Simulation summary

formula	symmetry	system	theory	remark	result
YB4	P4/mbm	(101) surface, 3.5 Å film	HSE06	doubtful: it includes the strain energy of another functional's geometry	surface energy 2.45 J/m²
ScCuZnAl	#216	Ti substituting for Sc (Ti_Sc), substituted fraction x = 1/8	HSE06	-	density of states within about 0.4 eV of the Fermi level 0.266 states/eV per atom
Cd3HgZn2Se6	Cm	neutral Se vacancy (next to 1 Cd, 1 Hg and 2 Zn), 36-atom cell	HSE06	-	calculated widest gap near the Fermi level 1.852 eV; calculated gap between filled and empty levels 1.852 eV
Fe2Pt2Pd5	C2/m	(100) surface, 8.2 Å film	HISS	-	density of states within about 0.2 eV of the Fermi level 0.241 states/eV per atom; spin polarisation near the Fermi level -24.70 %; largest spin moment on one atom 3.580 μB
alpha-Zr2N2S	-	(11-20) slab, film 5.4 angstroms in thickness	HLE17	-	electron affinity 3.93 eV
Zr5AgSn3	#193	-	r2SCAN+SOC	doubtful: it includes the strain energy of another functional's geometry	formation energy -0.56 eV per atom
CaBiBS4	#12	-	TASK	doubtful	electron effective mass 0.48 electron masses
Ba6MoW3O18	#146	-	HSE06	-	volume 15.0 Å³ per atom
ordered Sn0.25Si0.75	#8	neutral Si-on-Sn antisite defect (Si_Sn), 40-site supercell	optPBE-vdW	-	calculated widest gap near the Fermi level 0.324 eV; calculated gap between filled and empty levels 0.324 eV
PdRb2I6	I4/m, no. 87	neutral antisite iodine on the palladium sublattice, cell size N_atoms = 36	r2SCAN	doubtful: the moment doesn't fit the electron count, so bands are partly filled on this k-mesh	net spin moment of the cell 0.505 μB; largest spin moment on one atom 0.134 μB
ordered Sn0.45Ge0.15Si0.4	#5	-	r2SCAN	-	formation energy 0.13 eV per atom
HfTa2Ge2	#127	(100) slab, film 10.4 angstroms in thickness	r2SCAN	-	mean distance to the nearest neighbour 2.655 Å; distance between the film's outermost nuclei 9.032 Å; shortest distance between two atoms 2.581 Å
K2Sn2S5	C2/c	Se substituting for S (site 1 of 3), 1 in 20	r2SCAN	-	lattice constant a 11.14 Å; lattice constant b 7.836 Å; lattice constant c 11.71 Å; mean distance from the doped site to its 2 nearest neighbours 2.610 Å; change in volume per atom 0.575 %
Au3GaSn	#11	(010) slab, film 8.4 angstroms in thickness	r2SCAN	-	mean distance to the nearest neighbour 2.620 Å; distance between the film's outermost nuclei 7.066 Å; shortest distance between two atoms 2.550 Å
CeCoSb2	#129	-	GAM	-	density of states within about 0.2 eV of the Fermi level 1.985 states/eV per atom; spin polarisation near the Fermi level 63.25 %; largest spin moment on one atom 1.092 μB
Ni3Si	#139	neutral Ni-site vacancy (V_Ni) (site 3 of 3), 32-atom supercell, Ni-rich conditions	PBEsol	-	formation energy 1.12 eV